| Compound | Symmetry | System | Theory | Result | experimental value |
|---|---|---|---|---|---|
| intermetallic LaIn₂Sn | P4/mmm, no. 123 | - | PBEsol | electron-phonon resistivity at 300 K 14.0 μΩ cm | - |
| Zr(SeO₃)₂ | P-3, no. 147 | - | r²SCAN | crystallographic density Dx 3.96 g/cm³; energy relative to the most stable decomposition products 27 meV per atom; cohesive energy 4.85 eV per atom | Zr(SeO3)2 (phase not stated): density = 4.3 g/cm³ |
| Li4Ti11B6O12 | C2/m | - | r²SCAN | computed electronic band gap 0.00 eV | - |
| Bi₂InS₄Cl | C2/m, no. 12 | - | HSE06 | computed electronic band gap 2.42 eV | - |
| zirconium indium carbide Zr₃InC | Pm-3m, no. 221 | wavelength: 450, thickness: 10 | PBEsol, from the optical spectrum | ħω_p (Drude) 3.19 eV | - |
| intermetallic SrBi | Fm-3m, no. 225 | - | r²SCAN | crystallographic density Dx 6.12 g/cm³; cohesive energy 2.77 eV per atom; Fermi-level density of states 1.533 per eV per atom | - |
| cesium rhodium cadmium bromide Cs₂Rh₂Cd₄Br | P4/mmm, no. 123 | - | r²SCAN | crystallographic density Dx 6.09 g/cm³; energy relative to the most stable decomposition products 87 meV per atom; cohesive energy 2.48 eV per atom; Fermi-level density of states 0.40 per eV per atom | - |
| BeGa2O4 | Fd-3m | - | r²SCAN | magnetic moment per atom 0.00 μB per atom | - |
| CuAsP | P2₁/c, no. 14 | - | r²SCAN | total (electronic + ionic) dielectric constant 16.5 | - |
| intermetallic Ca₃Be₂Al₇ | R-3m, no. 166 | - | PBEsol | magnetic moment per atom 0.00 μB per atom | - |
| lead scandium indium sulfide PbScInS₄ | Pnma, no. 62 | - | r²SCAN+rVV10 | crystallographic density Dx 5.41 g/cm³; energy relative to the most stable decomposition products -3 meV per atom; cohesive energy 4.46 eV per atom | - |
| lithium tantalum selenide LiTa₂Se₄ | P-3m1, no. 164 | - | PBE+D3 | volume per atom 18.9 Å³ per atom | - |
| sodium zirconium telluride NaZr₂Te₆ | Pmm2, no. 25 | - | r²SCAN+rVV10 | magnetic moment per atom 0.00 μB per atom | - |
| ordered Ba₀.₅Sr₀.₂₅Ca₀.₂₅ | Fm-3m, no. 225 | - | r²SCAN | logarithmic moment ω_log of the Eliashberg spectral function at the r2SCAN level 4.3 meV; λ⟨ω²⟩ (r2SCAN) 17 meV² | - |
| BiGa(PO4)2 | C2 | - | r²SCAN | magnetic moment per atom 0.00 μB per atom | - |
| intermetallic SrIn₃ | Pm-3m, no. 221 | - | PBEsol | E_f -0.34 eV per atom | - |
| strontium silver telluride Sr₅Ag₆Te₂ | R-3m, no. 166 | wavelength: 633, thickness: 10 | r²SCAN+rVV10 | minimum plasma frequency over polarization directions 0.52 eV; reflectance R at λ = 633 nm 48 %; plasmonic figure of merit −ε′/ε″ at 633 nm 0.38; CIE L* 76; colour coordinate a* -9; b* color value (+ yellow, − blue) 25 | - |
| mercury molybdenum oxide Hg₂MoO₄ | C2/c, no. 15 | - | r²SCAN | crystallographic density Dx 6.65 g/cm³; energy relative to the most stable decomposition products 21 meV per atom; cohesive energy 3.92 eV per atom | - |
| calcium zinc germanide Ca₂ZnGe₂ | P4/mbm, no. 127 | - | r²SCAN | volume per atom 22.4 Å³ per atom | - |
| strontium beryllium silicide Sr₂BeSi₃ | P3m1, no. 156 | - | r²SCAN | E_f -0.37 eV per atom | - |
| YZnON | P3m1 | - | r²SCAN | volume per atom 13.4 Å³ per atom | - |
| GeP₂ | Pmc2₁, no. 26 | temperature: 300, bands: hse06, carriers: holes, doping: 19 | phonons at Γ and the response to a field (r²SCAN) | static dielectric constant εs (AMSET input) 8.6; effective energy of the polar optical phonons 36 meV | - |
| lithium cadmium phosphide Li₄CdP₂ | P-4m2, no. 115 | - | r²SCAN+rVV10 | computed electronic band gap 1.36 eV | - |
| Lu2CdO2Br4 | P-3m1 | - | r²SCAN | crystallographic density Dx 6.40 g/cm³; energy relative to the most stable decomposition products 15 meV per atom; cohesive energy 4.75 eV per atom | - |